1. Zn4S2SeTe (space group Aem2): hybrid DFT (HSE06) calculated density 4.851 g cm⁻³, average nearest-neighbor distance ⟨d_NN⟩ 2.405 Å, unit cell dimension a 8.043 Å, unit cell dimension b 8.027 Å, lattice constant c 11.29 Å
2. HfZr2Se6 (space group P-31c, #163), +2% equibiaxial strain in (0001), other strain components zero: rev-vdW-DF2 hole eff. mass (directional harmonic avg.) 0.467 m_0, strain-induced change in total energy 7.913 meV per atom, average in-plane stress (σ_xx + σ_yy)/2 (tensile > 0) 2.496 GPa